1. rutile TiO2, vacancy–Ga complex (V(O)–Ga(Ti)), charge 0, spin 1/2, about C1 symmetry, nucleus: Ti with 6 O at 1.86 to 2.03 Å, 2.83 Å from the atom with the most spin: DD-PBE0 on HSE06 geometries (remark: not checked against measurements; the defect's images may have set the spin's place) ⁴⁷Ti quadrupolar coupling constant 23.1 MHz
2. low-density a-InGaZnO4 (ρ = 5.53 g/cm³), O atom (bonded to 2 Ga and 1 Zn; 3.50 Å from the defect) at an O vacancy holding two H (charge 0; as two H on metals; the missing O was bonded to 3 In and 1 Ga; nearest metals Ga at 1.9 Å, In at 2.3 Å, In at 2.4 Å, In at 2.8 Å and Zn at 3.3 Å): HSE06 on r2SCAN geometries (remark: such values missed their lab check; a learned potential made the glass; includes a lasting rearrangement of the glass) nuclear quadrupole coupling constant C_Q of ¹⁷O 5.06 MHz
3. isolated slab of 6 cation layers cleaved from bulk Fm-3m fluorite CeO2 parallel to (100), 1 O replaced by 2 Cl apiece on each surface per 29 Å² cell: r2SCAN+rVV10 (remark: not checked against measurements; the k-mesh can miss a band edge) E_ea relative to the bulk conduction-band edge (mean of both sides) 6.84 eV
4. Zn-O bond-breaking step in the etching of In, Ga, Zn or Sn oxide (e.g. IGZO or ITO, modeled by the Zn(OH)(H2O)2-OSn(OH)3 cluster) by aqueous OH⁻, hydrolysis reaction, 3 additional explicit waters, etchant concentration 1 mol/L: r2SCAN-D4/SMD//B3LYP-D4 (remark: this method missed its lab check; the change with temperature is unreliable; the metal has fewer neighbors than in many solids, so may react far more easily than its film; the metal may hold too few waters; ωB97M-V's barriers on metals are below measured ones; forms with a further bridge, which can be much lower, were left out) common logarithm of the transition-state theory (TST) rate per bond per second in 1 molar etchant at 80 °C 7.2
5. wurtzite GaN (No. 186), Be–As complex (Be(Ga)–As(N)), q = 0, S = 1/2, approximate Cs symmetry: PBEsol on HSE06 geometries total spin population on the As atoms 0.38 electrons, total spin population on the Be atoms 0.07 electrons, total spin population on the Ga atoms 0.09 electrons, total spin population on the N atoms 0.46 electrons
6. amorphous In-Ga-Zn oxide (In:Ga:Zn = 1:4:1), Zn atom (bonded to 4 O; 2.86 Å from the defect) at interstitial H (charge -1; as a hydroxyl; nearest metals Ga at 2.3 Å, Zn at 2.6 Å, Ga at 2.6 Å, In at 2.8 Å and Zn at 2.9 Å): r²SCAN (remark: not checked against measurements; a learned potential made the glass; metals trap two of the electrons, and in HSE06 such forms are almost never as stable as charge +1; includes a lasting rearrangement of the glass; without the cell's charged background, about 0.2 eV higher per unit of positive charge; with the core hole its sign may differ) Zn 1s XPS binding energy shift (initial-state approximation) referenced to the mean of all Zn sites in the defect-free film 0.10 eV, change in the atom's initial-state Zn 1s binding energy on introducing the defect 0.16 eV
7. the reaction Mo((CH3)3CNH)((CH3)3CN)N* + H* → Mo((CH3)3CN)N* + (CH3)3CNH2* on Mo/N-terminated β-Mo2N(001): r2SCAN+rVV10//rev-vdW-DF2 (remark: the same calculation in rev-vdW-DF2 missed its lab check; the barrier may be far too high, as the path may not begin at the reactant's lowest pose; only an estimate, as no saddle converged) activation barrier with respect to the separately adsorbed reactants 2.05 eV
8. Ir(cyclo[CCH2CH2CHCHCH2CH2CH])(EtCp)* → Ir(EtCp)* + cyclo[CCH2CH2CHCHCH2CH2CH]* on Ir(111): harmonic transition-state theory on rev-vdW-DF2 (remark: this method missed its lab check on barriers; an adsorbate's ring lies on the surface, and has nearly left its metal; no saddle was found on the path) log10 k_f(200 °C) in s⁻¹ 0.2, log10 k_f(300 °C) in s⁻¹ 2.8, log10 k_f(400 °C) in s⁻¹ 4.6
9. INT2 for cleavage of the Si-Si bond of the silicon model cluster Si(SiH3)2(OH)-SiH3 by OH⁻ in aqueous solution, no further explicit waters, etchant at 1 mol/L, associative path; at this point: with the bond broken and a new group on the center: ωB97M-V/SMD//B3LYP-D4 IAO net charge q(Si) of the central atom 1.06 e, IAO atomic charge on the departing Si atom -0.27 e
10. Cu2O (Pn-3m), Rh on Cu's site, with the pure elements as reservoirs: HSE (remark: a hybrid suits this metal reservoir poorly; not checked against measurements) formation energy for E_F in the middle of the band gap 1.22 eV, thermodynamically stable charge state at E_F = E_VBM + E_g/2 0.00 e, E_form at the VBM (q = +1) 0.80 eV, E_form at the VBM (q = 0) 1.22 eV, E_form at the VBM (q = -1) 2.74 eV
11. amorphous oxide with a metal composition of In:Ga:Zn = 3:1:2, In atom (bonded to 6 O; 3.87 Å from the defect) at interstitial H (charge -1; as H on metal; nearest metals Zn at 1.6 Å, Zn at 1.8 Å, Zn at 3.0 Å, Zn at 3.6 Å and Ga at 3.7 Å): r²SCAN (remark: not checked against measurements; a learned potential made the glass; usually not the lowest form at this charge; includes a lasting rearrangement of the glass; without the cell's charged background, about 0.2 eV higher per unit of positive charge; with the core hole its sign may differ) In 1s XPS binding energy shift (initial-state approximation) referenced to the mean of all In sites in the defect-free film 0.02 eV, change in the atom's initial-state In 1s binding energy on introducing the defect 0.31 eV
12. clean Ru(0001) surface, band of the antisymmetric deformation of CH3 bonded to N (mixed with the umbrella of CH3 bonded to N; the lower in wavenumber of 2 such; 4 modes per cell) at the reacting site after the step Ta(NMe2)5 → Ta(NMe2)4* + NMe2*, in-plane cell area of 1.0 nm²: r2SCAN+rVV10 (remark: such values missed their lab check in r2SCAN+rVV10; the product may have lower forms) min. harmonic freq. in the band 1369 cm⁻¹, maximum harmonic wavenumber among the band's modes 1409 cm⁻¹
13. bare monoclinic ZrO2(-111), ordered monolayer of the thiol C12H23F3S (R-SH → RS* + H*, R = 12,12,12-trifluorododecyl, H* on a surface anion): optB88-vdW on rev-vdW-DF2 geometries (remark: this kind of calculation missed its lab check; at one density or more, protons moved, so the layer isn't quite the equation's product) packing density with the lower energy per molecule (2.25 vs. 4.51) 2.25 molecules/nm²
14. β-Ga2O3 (No. 12), Os-for-Ga substitution (Os(Ga)), charge +2, spin 3/2, on the Ga site with 6 O at a mean 2.00 Å, about Cs symmetry, nucleus: O with 2 Ga at 1.90 to 2.06 Å and 1 Os at 1.92 Å, 1.92 Å from the atom with the most spin, mean of 2 alike: r2SCAN on HSE06 geometries (remark: in a test radical the isotropic part was over 25% off the all-electron value) ¹⁷O hyperfine coupling (A_xx + A_yy + A_zz)/3 -9.62 MHz, anisotropic ¹⁷O hyperfine coupling constant b (A∥ = a + 2b) -5.64 MHz
15. addition reaction WO2Cl2 + HCOOH → WO(HCOO)(OH)Cl2 in the gas phase: ωB97M-V//ωB97X-D3(BJ) Eckart transmission coefficient for the highest-energy transition state at 100 °C 1, Eckart transmission coefficient for the highest-energy transition state at 200 °C 1, Eckart transmission coefficient for the highest-energy transition state at 300 °C 1, Eckart transmission coefficient for the highest-energy transition state at 400 °C 1
16. amorphous oxide with a metal composition of In:Ga:Zn = 1:1:2, O atom (bonded to 2 In and 1 Ga; 2.75 Å from the defect) at an O vacancy holding two H (charge 0; as two H on metals; the missing O was bonded to 2 In and 2 Zn; nearest metals Zn at 1.8 Å, In at 2.2 Å, In at 2.4 Å, Zn at 2.6 Å and Ga at 3.3 Å): r²SCAN (remark: not checked against measurements; a learned potential made the glass; with the core hole its sign may differ) O 1s XPS binding energy shift (initial-state approximation) referenced to the mean of all O sites in the defect-free film 0.00 eV, change in the atom's initial-state O 1s binding energy on introducing the defect 0.21 eV